r²SCAN run on monoclinic FrBe2F5 [C2] finished: field gradient Vzz (Fr) = 9.99 ×10²¹ V/m², field gradient's asymmetry (Fr) = 0.72, field gradient Vzz (Be) = -0.33 ×10²¹ V/m², field gradient's asymmetry (Be) = 0.13, quadrupole coupling size (Be) = 0.424 MHz, highest NQR line (Be) = 0.213 MHz
r²SCAN run on PrNiIn4 [Cmcm] finished: electrons per atom (filled shells, In 5p) = 2.0, band centre from the Fermi level (filled shells, In 5p) = -3.23 eV
r²SCAN run on hexagonal Hf5ZnSn3 [P6_3/mcm] finished: interband ε2 (0.5 eV) = 60, interband ε2 (0.75 eV) = 30, interband ε2 (1 eV) = 19, interband ε2 (1.25 eV) = 21, interband ε2 (1.5 eV) = 21, interband ε2 (2 eV) = 16
r²SCAN+rVV10 run on monoclinic Sb5O7F [C2/m] finished: energy of formation = -1.47 eV/atom